Calculated properties

Q: What does ωB97M-V/SMD//B3LYP-D4 give for the second intermediate in the aqueous cleavage of the Ti-O bond of Ti(OH)3-OSi(OH)3 (a cluster model of a silicate of Ti) by HF with H3O⁺ (3 further explicit waters, etchant at 1 mol/L, its parts already together, a path on which the metal first binds the new group; at this point: with the bond whole and a new group other than water on the metal)?
A: The Wiberg bond index of the Ti–O bond to the leaving group is 0.13 and the WBI(Ti–F, new bond) is 0.61.

Q: What does ωB97M-V/SMD//B3LYP-D4 give for the first saddle point along the Ti–O bond-breaking path for Ti(OH)2F-OTi(OH)3 (TiO2 cluster model) + HF + H3O⁺ in water (3 further explicit waters, etchant at 1 mol/L, its parts already together, a path on which the metal first binds the new group; at this point: Ti-F forms and H transfer)?
A: The Wiberg bond index of the Ti–O bond to the leaving group is 0.89, the net atomic charge of the titanium centre from intrinsic atomic orbitals is 1.53 e, the intrinsic atomic orbital (IAO) charge of the departing oxygen is -0.73 e and the WBI(Ti–F, forming) is 0.15.